DFT results

DFT-PBEsol run on Rb2SrSnTe4(001) surface in I-42m, 15.9 Å thick finished: electron affinity = 4.2 eV
vdW-DF run on plumbous oxide (PbO) in Pnma, freestanding sheet, 1L finished: electron affinity = 2.1 eV
GAM run on Tl2Pb2Se3(110) surface in C2/m, 12.4 Å thick finished: electron affinity = 3.4 eV
DFT (r2SCAN) run on PtSSe in P-3m1, freestanding sheet, 1L (remark: doubtful) finished: electron affinity = 4.9 eV
N12-SX run on Si5CGe4(010) surface in Cm, 3.7 Å thick (remark: doubtful: this k-mesh is coarse for a metal) finished: electron affinity = 4.1 eV
DFT-PBEsol run on K2AgAuTe2 in P-6m2, (11-20) surface, 4.7 Å film finished: electron affinity = 2.2 eV
DFT-PBEsol run on Cd2SeTe(010) surface in Pmn2_1, 8.9 Å thick finished: electron affinity = 4.1 eV
MGGAC run on CaWO4 in P2/c, (010) surface, 17.3 Å film finished: electron affinity = 3.2 eV
hybrid DFT (HSE06) run on CuBO2(110) surface in I-42d, 12.2 Å thick finished: electron affinity = 2.8 eV
DFT-PBEsol run on distrontium diphosphate (Sr2P2O7) in C2/m, (110)-oriented surface, 17.0 Å thick finished: electron affinity = 1.2 eV
DFT (r2SCAN) run on YbCuSb(11-20) surface in P6_3mc, 8.9 Å thick (remark: 4f levels left out) finished: electron affinity = 3.2 eV
mTASK run on GeSi5 in P2/c, (010) surface, 10.9 Å film, hydrogen-capped (remark: doubtful: the cell's symmetry or starting geometry may have kept it from a lower structure) finished: electron affinity = 3.1 eV
AM05 run on AgIn2Te3I(010) surface in Cm, 6.7 Å thick finished: electron affinity = 4.1 eV
rVV10 run on ZrS2Br2 in C2/m, freestanding sheet, 1L finished: electron affinity = 4.7 eV
DFT (r2SCAN) run on CaMgGe(100) surface in Pnma, 18.5 Å thick finished: electron affinity = 1.8 eV
hybrid DFT (HSE06) run on SrCaNCl(11-20) surface in R3m, 3.7 Å thick finished: electron affinity = 1.4 eV
DFT-PBEsol run on MgHN(110) surface in Ama2, 8.8 Å thick finished: electron affinity = 2.5 eV
optB88-vdW run on MgCuP(110) surface in F-43m, 10.2 Å thick finished: electron affinity = 3.5 eV
HISS run on SrAg2Te2 in P-3m1, (10-11) surface, 14.2 Å film finished: electron affinity = 2.7 eV
DFT-PBEsol run on Rb2YScS4(11-20) surface in P-3m1, 3.9 Å thick finished: electron affinity = 2.4 eV
HSE12+SOC run on CsPdBr3(010) surface in C2/m, 10.7 Å thick finished: electron affinity = 4.1 eV
WC run on InAlPAs in Pmn21, (100) surface, 4.1 Å film finished: electron affinity = 3.8 eV
optB86b-vdW run on AsS2 in C2, freestanding sheet, thickness of 2 layers (remark: doubtful: the cells may differ in a second way, such as a distortion that only some of them made, so their differences needn't come from the stated change) finished: electron affinity = 3.7 eV
mBEEF run on CaAg2Se2(11-20) surface in P-3m1, 8.6 Å thick finished: electron affinity = 3.7 eV